DFT results

α-cristobalite SiO₂(101) slab bearing 4.9 single silanols (≡Si-OH) per square nanometer of surface, band of the Si-O stretch of OH bonded to Si (mixed with the bend of OH bonded to Si; motion of the slab's own bonds; the lower in wavenumber of 2 such; 2 modes per cell) at the reacting site after the step Hf-O-H* + HfCl4 → Hf-O-HfCl3* + HCl (earlier: HfCl4 binds at O-H and loses Cl as HCl, then H2O replaces the grafted group's Cl with OH, releasing HCl (three times)), A_cell = 1.6 nm²
functional: rev-vdW-DF2
remark: not checked against measurements; the product may have lower forms
infrared band strength per cell for out-of-plane polarisation: 17 km/mol